Computed values

With r²SCAN, we obtain for CaSc4Pt5 (P4/mmm) a DOS(E_F) (with SOC) of 0.49 per eV per atom and an atomisation energy per atom including spin-orbit effects of 5.61 eV/atom.
Calculations on YPtSi (Pnma) with r²SCAN yield a DOS(E_F) (with SOC) of 0.40 per eV per atom and an atomisation energy per atom including spin-orbit effects of 5.90 eV/atom.
Calculations on Mn2PtAl (I-4m2) with r²SCAN yield a DOS(E_F) (with SOC) of 0.44 per eV per atom and an atomisation energy per atom including spin-orbit effects of 4.42 eV/atom.
With r²SCAN, we obtain for VWMo4 (Cmmm) a DOS(E_F) (with SOC) of 0.46 per eV per atom.
Calculations on Mg4Ni5Sb4 (R3m) with r²SCAN yield a DOS(E_F) (with SOC) of 0.45 per eV per atom.
Calculations on Ni2Pt (P1) with r²SCAN yield a DOS(E_F) (with SOC) of 0.91 per eV per atom and an atomisation energy per atom including spin-orbit effects of 4.84 eV/atom.
With r²SCAN, we obtain for TbOsB4 (Pbam) a DOS(E_F) (with SOC) of 0.14 per eV per atom.
With r²SCAN, we obtain for TaTc (Pm-3m) a DOS(E_F) (with SOC) of 0.21 per eV per atom.
With r²SCAN, we obtain for Y6PtSe2S3 (C2/m) a DOS(E_F) (with SOC) of 0.39 per eV per atom.
With r²SCAN, we obtain for SrMgAu2Si2 (P-3m1) a DOS(E_F) (with SOC) of 0.34 per eV per atom.
With r²SCAN+rVV10, we obtain for CrTeS (R-3m) a DOS(E_F) (with SOC) of 0.36 per eV per atom.
Calculations on RhSn4 (I41/acd) with r²SCAN yield a DOS(E_F) (with SOC) of 0.36 per eV per atom.
With r²SCAN, we obtain for ZrTiSbP (P63mc) a DOS(E_F) (with SOC) of 0.28 per eV per atom.
With r²SCAN, we obtain for NiPu2HfS5 (Cmc21) a DOS(E_F) (with SOC) of 0.22 per eV per atom.
Calculations on TiIrPdGa (I-4m2) with r²SCAN yield a DOS(E_F) (with SOC) of 0.15 per eV per atom.
With r²SCAN+rVV10, we obtain for Sr3RhSb2 (Pnma) a DOS(E_F) (with SOC) of 0.40 per eV per atom.
Calculations on Au4AlSn5 (C2/m) with r²SCAN yield a DOS(E_F) (with SOC) of 0.36 per eV per atom.
With r²SCAN, we obtain for CaPtIn (Pnma) a DOS(E_F) (with SOC) of 0.43 per eV per atom.
Calculations on CaHg4F12 (I4/mmm) with r²SCAN yield a DOS(E_F) (with SOC) of 0.31 per eV per atom.
Calculations on Ba2AuIn (P21/m) with r²SCAN yield a DOS(E_F) (with SOC) of 0.33 per eV per atom.
Calculations on Ni2PtCu2Ga2 (C2/m) with r²SCAN yield a DOS(E_F) (with SOC) of 0.47 per eV per atom.
Calculations on PtRhTe3 (R-3m) with r²SCAN+rVV10 yield a DOS(E_F) (with SOC) of 0.47 per eV per atom.
With r²SCAN, we obtain for UNpGa (P-1) a DOS(E_F) (with SOC) of 1.38 per eV per atom.
Calculations on BaAgAu2 (R-3m) with r²SCAN yield a DOS(E_F) (with SOC) of 0.23 per eV per atom.